Computed values

methylated a-SiO₂ representing SiOCH, with surface densities of 2.8 nm⁻² for Si-CH₃ and 1.4 nm⁻² for OH, reaction O-[C3H9Si]* + Ru(acac)2(CO)2 → O-Ru(acac)(CO)2* + [C3H9Si]acac (Ru(acac)2(CO)2 = bis(acetylacetonato)dicarbonylruthenium) at a full inhibitor layer of (dimethylamino)trimethylsilane (bound by SiMe3(NMe2) + H* → SiC3H9* + C2H7N; 0.7 per nm²), 1.45 nm² supercell, gas pressure 10 Pa by transition-state theory on optB88-vdW//r2SCAN+rVV10 (remark: not checked against measurements; one patch of a glass that a learned potential made; the slab may have a lower form; with estimated vibrations) -> log10(r_net / s⁻¹) per site at 150 °C, competing reactions neglected -29.5, log10(r_net / s⁻¹) per site at 250 °C, competing reactions neglected -24.4, log10(r_net / s⁻¹) per site at 350 °C, competing reactions neglected -21.0